HfNi2Si2 (P4/nmm)
functional: PBEsol
formation energy: -0.83 eV per atom

Zr3RuO (Cmcm)
functional: r2SCAN
formation energy: -1.44 eV per atom

HfTa3Mn8 (P3m1)
functional: PBEsol
formation energy: -0.27 eV per atom

ordered Mg0.8Zn0.2Se (I-4m2)
functional: BLYP
remark: doubtful: it includes the strain energy of another functional's geometry
formation energy: -1.32 eV per atom

ordered PbCd3Se2Te0.5S1.5 (Fmm2)
functional: PET-OMat-S (machine-learned potential)
formation energy: -0.52 eV per atom

BaCuSi (P4/nmm)
functional: r2SCAN+SOC
remark: doubtful: it includes the strain energy of another functional's geometry
formation energy: -0.32 eV per atom

AlZrTaO6 (P42nm)
functional: r2SCAN+D3(BJ)-ATM
formation energy: -3.35 eV per atom

CuSnS3 (P21/m)
functional: r2SCAN+rVV10
remark: doubtful: it includes the strain energy of another functional's geometry
formation energy: -0.34 eV per atom

CrCl2I (Cmcm)
functional: rVV10
remark: not the ground state
formation energy: -1.10 eV per atom
expt.: CrCl2I (phase not stated): formation enthalpy -100 kcal/mol (298 K)

TiSe2 (Fd-3m)
functional: r2SCAN
formation energy: -1.28 eV per atom

Hf2CSe (P63/mmc)
functional: HSE06
remark: doubtful: it includes the strain energy of another functional's geometry
formation energy: -1.31 eV per atom

yttrium selenide fluoride (P4/nmm)
functional: HSE06
formation energy: -3.10 eV per atom

Ti2AgAl3 (Cmmm)
functional: PET-OMat-S (machine-learned potential)
formation energy: -0.33 eV per atom

CaCuAl (Pnma)
functional: WC
remark: doubtful: it includes the strain energy of another functional's geometry
formation energy: -0.28 eV per atom

Ti3Cu (P4/mmm)
functional: SOGGA
remark: doubtful: it includes the strain energy of another functional's geometry
formation energy: -0.06 eV per atom

Ti3Ni5 (P4/mmm)
functional: r2SCAN
formation energy: -0.41 eV per atom